BiCs2S3Tl [Pnma]; r²SCAN+rVV10; volume: 36.8 A^3/atom
Be3OSi [C2/c]; r²SCAN+rVV10; volume: 11.5 A^3/atom
Cu5Rb2Te5 [Cmcm]; r2SCAN; volume: 27.3 A^3/atom
CsHf2Rh8Sb2 [P4/mmm]; r2SCAN; volume: 19.9 A^3/atom
AsS2 [P21]; r²SCAN+rVV10; volume: 22.7 A^3/atom
thallium tungstate (Tl2WO4) [Pnma]; r2SCAN; volume: 20.4 A^3/atom
BaS5Si2 [I-42d]; r2SCAN; volume: 25.3 A^3/atom
Ba2O12Si3Ti2 [P213]; r2SCAN; volume: 13.1 A^3/atom